Crystal  Space group  Functional  Formation energy per atom [eV per atom]  experiment
chalcopyrite ZnGeP$_2$  I$\bar{4}$2d, no. 122  PBE  -0.23  formation enthalpy = -96.7 kJ/mol